Computed values

We ran r2SCAN on the Co-Pt-Zn compound CoPt2Zn (space group P4/mmm, No. 123) and found that its formation energy is -0.37 eV per atom.
We ran r²SCAN+U on magnesium cobalt iron oxide (Mg5CoFe12O24) (space group Imm2, No. 44) and found that its formation energy is -1.99 eV per atom.